With ωB97M-V//r2SCAN+rVV10, we obtain for SiH3(NMe2) adsorbed on aminated monoclinic HfO2(001), with 3.8 bridging NH2 and 3.8 bridging OH per nm² (0.95 intact molecules per nm²) (remark: not checked against measurements; the surface is metastable, as it has a lower form) an adsorption energy (negative if bound) of -0.63 eV. Calculations on Mo(C6H6)2 on a β-Si3N4(0001) substrate with NH2 and NH areal densities of 6.0 and 6.0 nm⁻², respectively (0.67 intact molecules per nm²) with r2SCAN+rVV10 (remark: not checked against measurements) yield an adsorption energy (negative if bound) of -0.61 eV. Calculations on the cyclo-CH(CH2CH3)CH2CH2CH2CH2 adsorption structure on CoAl(110) with Al/Co surface termination with optB88-vdW//rev-vdW-DF2 (remark: the same calculation in rev-vdW-DF2 missed its lab check) yield an adsorption energy (negative if bound) of -0.81 eV and a formation energy (against CH4(g) and H2(g)) of 3.85 eV. With r2SCAN+rVV10, we obtain for CF3 adsorbed on α-cristobalite SiO2(101) with 2.4 OSiMe3 and 2.4 OH per nm² (coverage 0.61 per nm², intact) (remark: not checked against measurements; one of several forms of this termination; at best metastable, as a reacted form is lower in r2SCAN+rVV10) an adsorption energy (negative if bound) of -0.32 eV.